First-principles data

Calculations on a free-standing Hf0.5Zr0.5O2 slab (parent phase: monoclinic P21/c, orientation: (100), cation layers: 6) (4 H2O adsorbed on each side of the slab per 27 Å² cell, alternating Hf and Zr cation planes) with HSE06 on r2SCAN+rVV10 geometries (remark: not checked against measurements; some molecules are loosely bound and turn easily; sensitive to the arrangement of H; the k-mesh can miss a band edge) yield an electron affinity E_ea of the termination with the higher vacuum energy, using the bulk conduction band edge of 3.22 eV and an electron affinity χ of the lower-E_vac face, referenced to the bulk conduction band minimum of 3.13 eV.

Calculations on a free-standing ZrO2 slab (parent phase: monoclinic P21/c, orientation: (001), cation layers: 6) (oxygen replaced with nitrogen on both faces, 1 × (3 out, 2 in) per face per 27 Å² cell) with r2SCAN+rVV10 (remark: not checked against measurements; the k-mesh can miss a band edge) yield an electron affinity from the bulk CBM, averaged over both surfaces of 3.76 eV.

Calculations on a freestanding nanosheet of polar Pmn2_1-phase HfO2 with (110) faces and 5 cation layers (planes indexed in a 3.4 × 5.1 × 3.8 Å lattice, strained by +3% along both in-plane axes, bare surfaces) with one-shot HSE06 on r2SCAN+rVV10 orbitals and geometries (remark: not checked against measurements; the k-mesh can miss a band edge) yield an electron affinity from the bulk CBM, averaged over both surfaces of 2.70 eV.